We ran r2SCAN+rVV10 on substitutional Ga on the Pb site (Ga<sub>Pb</sub>) in TaPbS<sub>2</sub> (P6<sub>3</sub>/mmc) (Ga doping level: 25%) and found that its near-Fermi-level density of states (DOS, window half-width ≈ 0.4 eV) is 0.309 states/eV per atom.

When a neutral Sn-on-Mn antisite defect (Sn<sub>Mn</sub>) in AuMnSn (F-43m) (simulation box of 24 atoms) is calculated with DFT-PBE, the near-Fermi-level density of states (DOS, window half-width ≈ 0.4 eV) is 0.328 states/eV per atom, the spin polarization near the Fermi level is 10.87 %, the total spin magnetic moment of the cell is 29.05 μ_B and the maximum site-projected spin moment is 4.032 μ_B.

When substitutional Ta on the Hf site (Ta<sub>Hf</sub>) (site 2 of 3) in Hf<sub>5</sub>Zr (P-6m2) (1 of 20 replaced) is calculated with DFT (r2SCAN), the near-Fermi-level density of states (DOS, window half-width ≈ 0.4 eV) is 0.832 states/eV per atom.

We ran optB88-vdW on ThMnSe<sub>3</sub> (Cmcm) (remark: not the ground state) and found that its near-Fermi-level density of states (DOS, window half-width ≈ 0.4 eV) is 0.258 states/eV per atom, its spin polarization near the Fermi level is 25.03 % and its maximum site-projected spin moment is 4.094 μ_B.

We ran DFT-PBE on TaWSe<sub>4</sub> (P-6m2) and found that its near-Fermi-level density of states (DOS, window half-width ≈ 0.4 eV) is 0.368 states/eV per atom.

We ran DFT (r2SCAN) on substitutional Al on the Si site (Al<sub>Si</sub>) (next to 1 Ge and 3 Si) in Si<sub>2</sub>CGe (R3m) (1 of 14 replaced) and found that its near-Fermi-level density of states (DOS, window half-width ≈ 0.4 eV) is 0.130 states/eV per atom.

We ran r2SCAN+rVV10 on a neutral Ti vacancy (3-fold site) in Ti2OSSe (P-6m2) (30-atom cell) and found that its near-Fermi-level density of states (DOS, window half-width ≈ 0.4 eV) is 0.455 states/eV per atom.

When AgBiBa<sub>6</sub>N<sub>2</sub> (P-6m2) is calculated with WC (remark: doubtful), the near-Fermi-level density of states (DOS, window half-width ≈ 0.4 eV) is 0.532 states/eV per atom.

We ran DFT-PBEsol on CaCuP (P6<sub>3</sub>/mmc) and found that its near-Fermi-level density of states (DOS, window half-width ≈ 0.4 eV) is 0.204 states/eV per atom.

We ran DFT-PBE on substitutional Sn on the Mg site (Sn<sub>Mg</sub>) in MgAl<sub>3</sub> (Cmmm) (1 of 8 replaced) (remark: doubtful) and found that its near-Fermi-level density of states (DOS, window half-width ≈ 0.4 eV) is 0.363 states/eV per atom.

When a two-dimensional (2D) nanosheet of CuTe is calculated with rSCAN, the near-Fermi-level density of states (DOS, window half-width ≈ 0.4 eV) is 0.344 states/eV per atom.

We ran DFT-PBEsol on substitutional N on the C site (N<sub>C</sub>) in Tl<sub>2</sub>VCS (P-6m2) (1 of 7 replaced) and found that its near-Fermi-level density of states (DOS, window half-width ≈ 0.4 eV) is 0.493 states/eV per atom, its spin polarization near the Fermi level is 47.87 %, its total spin magnetic moment of the cell is 6.942 μ_B and its maximum site-projected spin moment is 0.861 μ_B.

We ran DFT (LDA) on a neutral W-site vacancy (V<sub>W</sub>) in TaW<sub>2</sub>MoS<sub>8</sub> (P-6m2) (simulation box of 36 atoms) and found that its near-Fermi-level density of states (DOS, window half-width ≈ 0.4 eV) is 0.388 states/eV per atom.

We ran optB88-vdW on a neutral W vacancy in WMo2C3 (P-6m2) (24-atom cell) and found that its near-Fermi-level density of states (DOS, window half-width ≈ 0.4 eV) is 0.310 states/eV per atom.

When a neutral Ta vacancy (site 1 of 3) in Ta2NbC3 (P-6m2) (36-atom cell) is calculated with DFT-PBEsol, the near-Fermi-level density of states (DOS, window half-width ≈ 0.4 eV) is 0.312 states/eV per atom.

When FeSb (Cmcm) is calculated with DFT-PBEsol, the near-Fermi-level density of states (DOS, window half-width ≈ 0.4 eV) is 0.836 states/eV per atom and the maximum site-projected spin moment is 1.433 μ_B.

When substitutional Ge on the Al site (Ge<sub>Al</sub>) in fluorite-type Al<sub>2</sub>Cu (Ge doping level: 12.5%) is calculated with DFT-PBEsol (remark: doubtful), the near-Fermi-level density of states (DOS, window half-width ≈ 0.4 eV) is 0.298 states/eV per atom.

We ran DFT-PBEsol on substitutional Al on the Fe site (Al<sub>Fe</sub>) in FeCo<sub>2</sub>Ni (P4/mmm) (Al doping level: 12.5%) and found that its near-Fermi-level density of states (DOS, window half-width ≈ 0.4 eV) is 1.015 states/eV per atom, its spin polarization near the Fermi level is -42.10 %, its total spin magnetic moment of the cell is 46.3 μ_B and its maximum site-projected spin moment is 2.572 μ_B.

We ran DFT-PBEsol on a neutral N-site vacancy (V<sub>N</sub>) (next to 3 Hf and 3 Zr) in HfZr<sub>2</sub>N<sub>3</sub> (P-3m1) (simulation box of 24 atoms) and found that its near-Fermi-level density of states (DOS, window half-width ≈ 0.4 eV) is 0.344 states/eV per atom.

When Hf<sub>2</sub>ZrC<sub>3</sub> (Immm) is calculated with DFT-PBE, the near-Fermi-level density of states (DOS, window half-width ≈ 0.4 eV) is 0.138 states/eV per atom.

When a neutral B interstitial in Ta2VB6 (R-3m) (36-atom cell) is calculated with DFT-PBE, the near-Fermi-level density of states (DOS, window half-width ≈ 0.4 eV) is 0.389 states/eV per atom.

When a neutral S interstitial in TaNb3S4Se4 (P3m1) (36-atom cell) is calculated with PBE+D3(BJ), the near-Fermi-level density of states (DOS, window half-width ≈ 0.4 eV) is 0.564 states/eV per atom.

When Sn substituting for Nb (14-fold site) in TiNb2Mo4 (Cm) (1 in 8) is calculated with DFT-PBEsol, the near-Fermi-level density of states (DOS, window half-width ≈ 0.4 eV) is 0.784 states/eV per atom.

We ran r2SCAN+D4 on a neutral Al-on-Ga antisite defect (Al<sub>Ga</sub>) (site 1 of 6) in Ga<sub>3</sub>AlN<sub>3</sub>As (P3m1) (simulation box of 48 atoms) and found that its near-Fermi-level density of states (DOS, window half-width ≈ 0.4 eV) is 0.085 states/eV per atom.